DFT results

PtZrS2Se2 [No. 6]; optB86b-vdW; calculated band gap E_g 0.5 eV
KNaH2S2 [Pm]; PET-OMat-S (machine-learned potential); frequency of the lowest Γ-point optical mode (negative values denote imaginary frequencies) 50.12 cm⁻¹
AuMnS2 [R-3m]; PBEsol; formation enthalpy -0.5 eV atom⁻¹
Ge2N2O [No. 36], +3% strain applied along the [010] axis; HSE06@PBE; calculated lowest direct band-gap energy E_dir 4.156 eV
ordered Sr0.5Ca0.5Al2Si2 [No. 10], under biaxial strain of -2% in the (001) plane; RPBE; calculated band gap E_g 0.0 eV
cubic double perovskite GaSr2SbO6; PBE; m_e* 0.20 m_0
MoSSe [No. 187], under biaxial strain of +1% in the (0001) plane; vdW-DF-C09; directional harmonic mean hole mass ⟨1/m_h*⟩⁻¹ 0.775 m_0; strain energy per atom 2.824 meV per atom; mean biaxial stress (tension positive) 2.359 GPa
ZnI2O6 [No. 4], under biaxial strain of +0.75% in the (001) plane; PBE0@PBE; calculated lowest direct band-gap energy E_dir 5.638 eV